First-principles data

Within r²SCAN+rVV10, pyridine on clean Pd(111) (coverage 0.95 per nm², intact) is found to have a shortest bond from adsorbate C to surface Pd of 2.19 Å, a shortest bond from adsorbate N to surface Pd of 2.14 Å, a largest change in C-C bond length on adsorption of 0.054 Å and a largest change in C-N bond length on adsorption of 0.044 Å.